Calculated properties

Task: estimate the PBE+SOC result for the (100) surface of PbSn (Pmma) (9.5 Å film).
Answer: DOS near EF (about ±0.2 eV) 0.549 states/eV per atom

Task: estimate the revPBE result for a (101̄0) surface slab of TiReSi (~8 Å thick, indexed on the ordered crystal's axes).
Answer: DOS near EF (about ±0.2 eV) 0.779 states/eV per atom

Task: estimate the LDA result for NbFeCoSi (F4̄3m).
Answer: DOS near EF (about ±0.2 eV) 0.399 states/eV per atom, Fermi-surface average of vF 2.407 10⁵ m/s, spin polarisation near the Fermi level 64.13 % and largest local magnetic moment (spin contribution) 1.019 μB

Task: estimate the r2SCAN result for MoFe2B4 (Immm).
Answer: DOS near EF (about ±0.2 eV) 0.398 states/eV per atom, spin polarisation near the Fermi level -45.55 % and largest local magnetic moment (spin contribution) 1.144 μB

Task: estimate the AM05 result for HfPtSi₂ (Pmn2₁).
Answer: DOS near EF (about ±0.2 eV) 0.300 states/eV per atom

Task: estimate the LDA result for a (0 1 0) slab of MnP-type PtSi (3.6-Å-thick slab).
Answer: DOS near EF (about ±0.2 eV) 0.628 states/eV per atom

Task: estimate the PBE result for a (1 1 1) slab of NiSi₂ (Fm3̄m) (6.2-Å-thick slab).
Answer: DOS near EF (about ±0.2 eV) 0.437 states/eV per atom

Task: estimate the PBEsol result for a (001) surface slab of IrGe (approximately 9 Å thick).
Answer: DOS near EF (about ±0.2 eV) 0.435 states/eV per atom

Task: estimate the LDA result for a (0001) slab of Ti₃Pb (P6₃/mmc) (4.7-Å-thick slab).
Answer: DOS near EF (about ±0.2 eV) 1.979 states/eV per atom

Task: estimate the PBE result for the (010) surface of VMoGe4 (P21/m) (5.2 Å film).
Answer: DOS near EF (about ±0.2 eV) 0.951 states/eV per atom

Task: estimate the r2SCAN result for anti-ThCr2Si2-type La₂BiO₂ (remark: doubtful).
Answer: DOS near EF (about ±0.2 eV) 0.149 states/eV per atom

Q: What does PBEsol give for a (0 0 1) slab of MoSi2-type Hf₂Cu (11.0-Å-thick slab)?
A: The DOS near EF (about ±0.2 eV) is 1.698 states/eV per atom.

Q: What does PBE give for the (010) surface of Ta2NbCN2 (Amm2) (9.2 Å film)?
A: The DOS near EF (about ±0.2 eV) is 0.486 states/eV per atom.

Q: What does PBEsol give for a (112̄0) slab of AuAg₃ (R3̄m) (5.7-Å-thick slab) (remark: doubtful)?
A: The DOS near EF (about ±0.2 eV) is 0.298 states/eV per atom.

Task: estimate the PBE result for the (110) surface of PtCuO2 (Pmna) (4.9 Å film).
Answer: DOS near EF (about ±0.2 eV) 0.633 states/eV per atom

Task: estimate the PBE result for a (0 1 0) slab of TiMo (Cmmm) (7.0-Å-thick slab).
Answer: DOS near EF (about ±0.2 eV) 1.286 states/eV per atom

Task: estimate the PBE result for a (001) surface slab of CaSi (thickness ≈ 8 Å, La substituted for the outermost Ca).
Answer: DOS near EF (about ±0.2 eV) 0.443 states/eV per atom

Task: estimate the PBE+D3(BJ) result for VSn₂SSe₅ (Cm).
Answer: DOS near EF (about ±0.2 eV) 0.307 states/eV per atom

Task: estimate the rev-vdW-DF2 result for TaMoAs₂I₂ (Cm) (remark: doubtful).
Answer: DOS near EF (about ±0.2 eV) 0.387 states/eV per atom

Task: estimate the SCAN result for a (0001) slab of α-Ti (18.6-Å-thick slab).
Answer: DOS near EF (about ±0.2 eV) 1.264 states/eV per atom

Q: What does PBE give for a sheet of LaYTe6 (Amm2) (1 layer)?
A: The DOS near EF (about ±0.2 eV) is 0.235 states/eV per atom.

Q: What does PBE give for a (1 1 0) slab of CsCl-type CoTi (6.3-Å-thick slab)?
A: The DOS near EF (about ±0.2 eV) is 0.739 states/eV per atom, the spin polarisation near the Fermi level is 2.75 % and the largest local magnetic moment (spin contribution) is 0.484 μB.

Q: What does WC give for a (100) surface slab of AgIn (~7 Å thick, indexed on the ordered crystal's axes)?
A: The DOS near EF (about ±0.2 eV) is 0.399 states/eV per atom.

Q: What does PBE give for the (11-20) surface of VSiC2 (R3m) (4.6 Å film)?
A: The DOS near EF (about ±0.2 eV) is 0.400 states/eV per atom.

Task: estimate the PBEsol result for the (111) surface of Cu (Fm-3m) (6.2 Å film) (remark: doubtful).
Answer: DOS near EF (about ±0.2 eV) 0.349 states/eV per atom

Q: What does vdW-DF-cx give for a (0 1 0) slab of VMo₄ (Fmmm) (8.9-Å-thick slab)?
A: The DOS near EF (about ±0.2 eV) is 0.945 states/eV per atom.

Task: estimate the LDA result for the (11-20) surface of AlCu (R-3m) (8.2 Å film).
Answer: DOS near EF (about ±0.2 eV) 0.478 states/eV per atom

Q: What does PBEsol give for the (11-20) surface of NbVC (P3m1) (4.5 Å film)?
A: The DOS near EF (about ±0.2 eV) is 0.892 states/eV per atom.

Task: estimate the PBE result for a (1 0 0) slab of Cu₂Zn (I4/mmm) (5.3-Å-thick slab).
Answer: DOS near EF (about ±0.2 eV) 0.322 states/eV per atom

Q: What does revPBE give for a (0001) surface slab of Zr (thickness ≈ 8 Å, Fe substituted for the outermost Zr)?
A: The DOS near EF (about ±0.2 eV) is 1.453 states/eV per atom, the spin polarisation near the Fermi level is -75.99 % and the largest local magnetic moment (spin contribution) is 2.552 μB.

Q: What does rev-vdW-DF2 give for a two-dimensional (2D) nanosheet of ZrSnTe₄ (P2/m) (1L nanosheet)?
A: The DOS near EF (about ±0.2 eV) is 0.374 states/eV per atom.

Task: estimate the LDA result for a (0001) slab of corundum V₂O₃ (4.7-Å-thick slab).
Answer: DOS near EF (about ±0.2 eV) 0.781 states/eV per atom and largest local magnetic moment (spin contribution) 2.175 μB